1. Fe5AgGe2 [R3m], close dopant pair: HSE06 (remark: doubtful: it includes the strain energy of another functional's geometry) energy change ΔE on forming the pair from isolated defects 0.769 eV
2. GaPb7S4Te4 [P1], large pair separation: r2SCAN (remark: doubtful: it includes the strain energy of another functional's geometry) energy change ΔE on forming the pair from isolated defects -0.318 eV
3. IrPt5Pd4Si5 [C2], close pair: PBEsol (remark: doubtful: the cells may differ in a second way, such as a distortion that only some of them made, so their differences needn't come from the stated change) energy change ΔE on forming the pair from isolated defects -0.048 eV
4. SiGe17C2 [Cm], close pair: PET-OMat-S (machine-learned potential) energy change ΔE on forming the pair from isolated defects 0.336 eV
5. CoSi31 [P1], large pair separation: r2SCAN (remark: doubtful: a label or description may not fit the structure that was computed) energy change ΔE on forming the pair from isolated defects 0.236 eV
6. Hf2Zr5MoC4N4 [Fmm2], close dopant pair: PET-OMAD-S (machine-learned potential) energy change ΔE on forming the pair from isolated defects 0.595 eV
7. Ti5NbNi6Ag3 [Cm], close dopant pair: r2SCAN (remark: doubtful: it includes the strain energy of another functional's geometry) energy change ΔE on forming the pair from isolated defects 0.025 eV
8. Sr2In4O7N [P1], large pair separation: PET-OMat-S+D3(BJ) (machine-learned potential) energy change ΔE on forming the pair from isolated defects 0.076 eV
9. Li3Tl12S2F13 [P1], close dopant pair: PBEsol (remark: doubtful: the cells may differ in a second way, such as a distortion that only some of them made, so their differences needn't come from the stated change) energy change ΔE on forming the pair from isolated defects -2.913 eV
10. Co6Al5CdSi3 [P31m], middle pair: MACE-MPA-0 (machine-learned potential) energy change ΔE on forming the pair from isolated defects -0.277 eV
11. CaLa13Zr2 [Amm2], middle pair: PBEsol (remark: doubtful) energy change ΔE on forming the pair from isolated defects 0.058 eV
12. Hg2B23P10As10Sb5 [P1], intermediate pair configuration: PBEsol (remark: doubtful: the cell isn't fully relaxed) energy change ΔE on forming the pair from isolated defects -0.680 eV